Computed values

1. bare ruthenium (0001) substrate compared with AlN(0001) whose uppermost Al sites are 75% NH₂-capped and 25% NH₃-capped, initial uptake of tricarbonyl(trimethylenemethane)ruthenium after the inhibitor aniline (100 Pa; a layer with a one-molecule gap in each cell wherever it stays), precursor at 10 Pa: transition-state theory on r2SCAN+rVV10 (no better than guessing on published processes) (remark: this method missed its lab check on sticking probabilities; first steps on ideal surfaces, not a film's selectivity; this approach missed its lab check on selectivity; uptake on AlN may be too low; uptake on Ru(0001) may be too high) log10[uptake rate on Ru(0001) / uptake rate on AlN] at 150 °C 19.8, log10[uptake rate on Ru(0001) / uptake rate on AlN] at 250 °C 16.8, log10[uptake rate on Ru(0001) / uptake rate on AlN] at 350 °C 14.6